Computed values

AlMg₂SbO₆ in R3̄, no. 148 by r²SCAN → net magnetic moment 0.00 μB/atom
nickel monosilicide (NiSi) in Cmcm, no. 63 by r²SCAN → net magnetic moment 0.00 μB/atom
barium scandium ruthenium germanide (BaSc₃Ru₂Ge) in P4/nmm, no. 129 by r²SCAN → net magnetic moment 0.00 μB/atom
HgCu₂TeI₂ in Cmc2₁, no. 36 by r2SCAN+rVV10 → net magnetic moment 0.00 μB/atom
Ca2As2O7 in P21 by r²SCAN → net magnetic moment 0.00 μB/atom
vanadium(III) sulfide (V₂S₃) in P6₃22, no. 182 by r²SCAN → net magnetic moment 0.20 μB/atom
yttrium aluminum carbide (YAl₃C₃) in P3̄1m, no. 162 by r²SCAN → net magnetic moment 0.00 μB/atom
La2Zn2O5 in Pnma by r²SCAN → net magnetic moment 0.00 μB/atom
Fe2C in Pnnm by r²SCAN (remark: the magnetic order is undecided) → net magnetic moment 1.28 μB/atom; vs expt.: Fe2C (ε): saturation moment per atom 1.15 μB
Hf₂Zr₂HgC₃Bi₂ in P3̄m1, no. 164 by r²SCAN → net magnetic moment 0.00 μB/atom
scandium copper antimonide (ScCuSb) in F4̄3m, no. 216 by r²SCAN → net magnetic moment 0.00 μB/atom
strontium bismuth gallium oxide (Sr₂BiGaO₆) in P2₁/c, no. 14 by HSE → net magnetic moment 0.00 μB/atom
AlZn₂PN₄ in Pc, no. 7 by HSE → net magnetic moment 0.00 μB/atom
Sc₂₈KAs₂₄Te₈ in P3̄m1, no. 164 by r2SCAN+rVV10 → net magnetic moment 0.00 μB/atom
ZrO2 in Pbcn by r²SCAN → net magnetic moment 0.00 μB/atom
lanthanum magnesium silicide (La₄MgSi₄) in Pnma, no. 62 by r²SCAN → net magnetic moment 0.18 μB/atom
GeSbI in R3̄m, no. 166 by r2SCAN+D4 → net magnetic moment 0.00 μB/atom
Al₂Ag₃Si₃BO₁₂ in Cc, no. 9 by HSE → net magnetic moment 0.00 μB/atom
Pd-Au-Hg compound Pd₆AuHg in C2/m, no. 12 by r²SCAN → net magnetic moment 0.00 μB/atom
nickel metavanadate (NiV₂O₆) in C2/m, no. 12 by r2SCAN+U+rVV10 → net magnetic moment 0.00 μB/atom
magnesium zirconium nitride (MgZr₂N₃) in Pnma, no. 62 by r²SCAN → net magnetic moment 0.00 μB/atom
AlMg₁₀Si₈AsP₂₀ in I4̄, no. 82 by r²SCAN → net magnetic moment 0.00 μB/atom
indium gallium oxide (In₃GaO₆) in R3̄, no. 148 by HSE → net magnetic moment 0.00 μB/atom
Ba-Pt-In compound BaPtIn₂ in Cmcm, no. 63 by r²SCAN → net magnetic moment 0.00 μB/atom
lithium actinium indium selenide (Li₂AcInSe₄) in I4̄2m, no. 121 by r²SCAN → net magnetic moment 0.00 μB/atom
In₂C₃N₆ in R3̄c, no. 167 by r2SCAN+rVV10 → net magnetic moment 0.00 μB/atom
Nb-Fe-Ni-Ga compound NbFe₂Ni₈Ga₅ in P4/mmm, no. 123 by r²SCAN → net magnetic moment 0.00 μB/atom
manganese rhodium boride (MnRhB₂) in P2₁/c, no. 14 by r²SCAN → net magnetic moment 0.74 μB/atom
K2Sn3O7 in P-1 by r2SCAN+rVV10 → net magnetic moment 0.00 μB/atom
Ni2GaBi in P4/nmm by r²SCAN → net magnetic moment 0.00 μB/atom
CsRh8Sb5 in P4/mmm by r²SCAN → net magnetic moment 0.00 μB/atom
chromium hafnium niobium telluride (CrHfNb₁₀Te₁₆) in Pm, no. 6 by r²SCAN → net magnetic moment 0.00 μB/atom